## a-GaZnO (Ga:Zn = 5:1), O atom (neighbours Ga at 1.83 Å (which has 3 O), Zn at 1.93 Å (4 O), Ga at 1.95 Å (6 O); 2.91 Å from the defect) at an O vacancy holding one H (charge 0; as H on metal; the missing O was bonded to 3 Ga; nearest metals Ga at 1.9 Å, Ga at 1.9 Å, Ga at 2.0 Å, Ga at 3.6 Å and Zn at 3.7 Å)
LAK on r²SCAN geometries results
remark: a learned potential made the glass; this form is never the stable one in HSE06
local s spin magnetization inside the PAW sphere: 0.012 electrons
atomic p spin population (PAW sphere): 0.128 electrons

## amorphous InGaZnO4 (cooled at 3 K/ps), Zn atom (bonded to 4 O; 3.22 Å from the defect) at an O vacancy (charge 0; the missing O was bonded to 2 In and 1 Ga; nearest metals Ga at 1.5 Å, In at 1.8 Å, In at 2.4 Å, Zn at 3.2 Å and Zn at 3.2 Å)
LAK on r²SCAN geometries results
remark: such values missed their lab check; a learned potential made the glass
⁶⁷Zn NMR quadrupolar coupling parameter C_Q: 15.4 MHz